DFT results

r²SCAN+U gives CuMnAm2O6 (P21/c) a sizes of spin moments (with spin-orbit coupling, Cu) of 0.54 μB, a sizes of spin moments (with spin-orbit coupling, Mn) of 2.85 μB, a sizes of spin moments (with spin-orbit coupling, Am) of 5.06 μB and a net spin moment (with spin-orbit coupling) of 13.67 μB per formula unit.
r²SCAN predicts that Pu₂ZnSi₃ (Fmmm) has a field gradient Vzz (Zn) of 0.99 ×10²¹ V/m², a field gradient's asymmetry (Zn) of 0.70, a quadrupole coupling size (Zn) of 2.91 MHz and a highest NQR line (Zn) of 0.810 MHz.
r²SCAN+U gives LiCaCeCl₆ (P3̄1c) a volume of 27 Å³ per atom.
r²SCAN gives CaCo₄P₂ (P4₂/mnm) a mean Bader charge (Ca) of 1.33 e, a mean Bader charge (Co) of 0.10 e and a mean Bader charge (P) of -0.86 e.
r²SCAN gives Li₄Si₂H (Cmmm) a mean Bader basin volume (Li) of 3.6 Å³, a mean Bader basin volume (Si) of 31.6 Å³ and a mean Bader basin volume (H) of 13.2 Å³.
r²SCAN+rVV10 predicts that BiTeI (P63mc) has a mean Bader charge (Bi) of 0.90 e, a mean Bader charge (Te) of -0.43 e and a mean Bader charge (I) of -0.47 e.
r²SCAN gives SrAgPdF6 (P-31c) a Curie temperature of 233 K, a mean field temperature of 280 K, a Curie Weiss temperature of 280 K and a magnon bandwidth of 205 meV.
r²SCAN shifted to the HSE06 gap predicts that Rb₅IO₆ (C2/m) has an onset of direct absorption at 1 per μm of 4.08 eV, a calculated onset above band gap of 0.89 eV, an onset of direct absorption at 10 per μm of 5.04 eV, a direct absorption at 589 nm of 0.00 per μm and an efficiency of an ideal solar cell 0.5 μm thick by direct absorption of 0.2 %.